Simulation summary

| Crystal | Case | Theory | Remark | Activation barrier in the forward direction [eV] |
|---|---|---|---|---|
| SiO₂/Si(001) | Si dangling bond (backed by three Si, a model of the Pb1 centre) near the interface, 0.6 Å into the Si from interface 2, total charge 0, reaction: Si-H + H2O → Si-OH + H2 | HISS | one path at one site in one model; not checked against measurements | 1.64 |